DFT results

crystal, space group, case, method, phonon frequency below which 50% of the heat is carried for a grain size of 100 nm [cm⁻¹], phonon frequency below which 90% of the heat is carried for a grain size of 100 nm [cm⁻¹]
zinc antimonate (ZnSb2O6), "P42/mnm, no. 136", at T = 600 K, r2SCAN meta-GGA, 100, 237